formula & symmetry & system & functional & remark & result \\
\hline
gas-phase reaction RhH(PF3)4 → RhH(PF3)3 + PF3 & - & - & a collision-limit estimate on ωB97M(2)//PBE0-D3(BJ) & not checked against measurements & common logarithm of an upper bound on the high-pressure-limit rate constant in s⁻¹ at 200 °C 4.6; common logarithm of an upper bound on the high-pressure-limit rate constant in s⁻¹ at 300 °C 7.3; common logarithm of an upper bound on the high-pressure-limit rate constant in s⁻¹ at 400 °C 9.2 \\
gaseous GaMeCl & - & name: chloro(methyl)gallium & G0W0@ωB97X-D3(BJ)//ωB97X-D3(BJ) & not checked against measurements & E$_{B}$ of occupied level 7 (numbered from the HOMO, degenerate levels grouped) 14.7 eV; E$_{B}$ of occupied level 8 (numbered from the HOMO, degenerate levels grouped) 14.8 eV; E$_{B}$ of occupied level 9 (numbered from the HOMO, degenerate levels grouped) 22.6 eV; E$_{B}$ of occupied level 10 (numbered from the HOMO, degenerate levels grouped) 24.3 eV; E$_{B}$ of occupied level 11 (numbered from the HOMO, degenerate levels grouped) 26.6 eV; E$_{B}$ of occupied level 12 (numbered from the HOMO, degenerate levels grouped) 26.8 eV \\
gas-phase ligand-exchange reaction SiH$_{2}$I$_{2}$ + BCl$_{3}$ → SiHClI$_{2}$ + BHCl$_{2}$ & - & - & PW6B95-D3(BJ)//ωB97X-D3(BJ) & not checked against measurements & H(products) − H(reactants) at 298 K -15.5 kJ/mol \\
CH$_{3}$CH$_{2}$I* → C$_{2}$H$_{5}$* + I* on Ru(0001) with 2.9 trimethylenemethane units per nm² preadsorbed & - & 1.02 nm² cell, tmm: trimethylenemethane & RPBE//rev-vdW-DF2 & - & activation energy of the reverse reaction from the separately adsorbed products 1.97 eV; transition-state level on the energy profile, with the gas-phase reactant as zero 2.53 eV \\
NbN & P-6m2 & In migration by the vacancy mechanism, on N's site, paired with a vacancy of N & r²SCAN & this method missed its lab check & diffusion activation energy at constant vacancy concentration 2.69 eV \\
Ag monomer on bare GaAs(110) & - & - & HSE06+D3(BJ)//r2SCAN+rVV10 & the same calculation in r2SCAN+rVV10 missed its lab check on metal adatoms & adsorption energy relative to the free atom (negative = bound) -1.744 eV \\
a-SiO$_{2}$ with F at an areal density of 4.1 × 10¹⁴ cm⁻² & - & etch step (*O)SiF3 + *Si-F → *O-*Si + SiF4(g) (SiF4 leaving, with a neighbour's F; once the site has reacted with 2 HF), four-coordinate Si site, Si-F = 1.56/1.57/1.57 Å and Si-O = 1.60 Å in the initial state, 1.60 Å bond dissociates, 1.45 nm² periodic cell & transition-state theory on RPBE//r2SCAN+rVV10 & r2SCAN+rVV10 missed its lab check on barriers; one patch of a glass that a learned potential made; one site of one small amorphous model; the surface is metastable, as it has a lower form & log10(k/s⁻¹) for barrier crossing at 25 °C -44.9; log10(k/s⁻¹) for barrier crossing at 250 °C -20.8; log10(k/s⁻¹) for barrier crossing at 600 °C -8.0 \\
bulk body-centred tetragonal (P42/mnm) GaN & - & - & r2SCAN+rVV10 & not checked against measurements & volume per cation 23.84 Å³; total energy with respect to the bulk wurtzite structure (space group P63mc) 125.9 meV per cation \\
amorphous phase of In-Ga-Zn-O with 1:3:6 cation stoichiometry & - & O atom (bonded to 2 In and 2 Zn; 3.58 Å from the defect) at interstitial H (charge -1; as a hydroxyl; nearest metals Zn at 2.6 Å, Zn at 2.6 Å, Zn at 2.6 Å, Ga at 2.6 Å and Zn at 2.8 Å) & LAK on r2SCAN geometries & such values missed their lab check; a learned potential made the glass; it may ionize in a larger cell; metals trap two of the electrons, and in HSE06 such forms are almost never as stable as charge +1; includes a lasting rearrangement of the glass & ¹⁷O QCC (C_Q) -1.75 MHz \\
Al(CH3CH(CH2)CH3) adsorbed on Al/Cu-terminated θ-CuAl2(101) & - & - & RPBE//rev-vdW-DF2 & the same calculation in rev-vdW-DF2 missed its lab check & formation energy E$_{f}$ with respect to solid aluminum and gaseous CH$_{4}$ and H$_{2}$ 2.92 eV \\
reaction H$_{2}$O + Sc(OH)$_{2}$(NHScF(OH)(H$_{2}$O))(H$_{2}$O) → Sc(OH)$_{2}$(NH$_{2}$)(H$_{2}$O) + ScF(OH)$_{2}$(H$_{2}$O) in water & - & non-ionized species at 1 mol·L⁻¹ in pure water, solvent not modeled explicitly & LC-ωPBE-D3(BJ)/SMD//B3LYP-D4 & checked against only a few measurements & reaction Gibbs energy Δ$_{r}$G at 25 °C -46.0 kJ/mol \\
amorphous phase of In-Ga-Zn-O with 3:2:1 cation stoichiometry & - & O atom (bonded to 2 In, 1 Ga and 1 Zn; to 1 In, 1 Ga and 1 Zn without the defect; 2.49 Å from the defect) at interstitial H (charge -1; as H on metal; nearest metals In at 1.8 Å, Ga at 2.4 Å, Ga at 2.9 Å, In at 2.9 Å and Zn at 3.0 Å) & LAK on r2SCAN geometries & such values missed their lab check; a learned potential made the glass; usually not the lowest form at this charge & ¹⁷O QCC (C_Q) -4.33 MHz \\
Al1 As1 & - & silicon–hydrogen defect pair (Si$_{Al}$–H$_{i}$), charge 0, C3v symmetry, local vibrational mode: the highest of 2, mainly a stretch of Si-H & PBEsol at r2SCAN's lattice & - & ω$_{harm}$ (64-site cell, 1 k-point) 1653 cm-1 \\
amorphous ZrO2 between TiN(001) electrodes with 5.2 more O per nm² & - & O atom (bonded to 3 Zr at 2.14 to 2.18 Å; 2.4 Å from the defect's centre; 3.9 Å into the amorphous ZrO2 from the electrode's outer plane) at an O vacancy (1.9 Å into the amorphous ZrO2 from the electrode's outer plane) in a stack & r2SCAN ΔSCF & atoms' shifts narrowly missed their lab check; one small model of the interface; a lower structure may be missing; the shift's zero is unsure by a few tenths of an eV & E$_{B}$(O 1s) − ⟨E$_{B}$⟩(O 1s in defect-free amorphous ZrO$_{2}$, 3–5.5 Å from the metal) 0.04 eV \\
monoclinic HfO$_{2}$(001) film on an amorphous SiO$_{2}$ substrate & - & Hf atom (bonded to 5 O at 1.96 to 2.17 Å; 6.1 Å from the defect's centre; 1.2 Å into the monoclinic HfO2 from the interface) at an O vacancy with added 2 H (charge +4; 0.5 Å into the amorphous SiO2 from the interface) in a stack & HSE & one small model of the interface; atoms move off their sites; the passivant doesn't stay bonded at the defect & net charge on Hf from ground-state IAO population analysis 1.60 e \\
amorphous SiBCN with 8 at.% H (Si$_{28}$B$_{24}$N$_{54}$C$_{8}$H$_{10}$ model) & - & reaction Si-N + CH3OH → Si-OCH3 + H-N of one molecule with one Si-N bond, representative scissile bond of 1.78 Å, attacked Si center 4-fold coordinated by N, departing N 3-fold by Si, angled 111° and 122° from that bond & r2SCAN+rVV10 & not checked against measurements; the glass is a bond-switching model; this glass's gap and easiest reactions may be those of defects & E(pre-reaction complex) − E(empty glass) − E(free molecule) 1.31 eV \\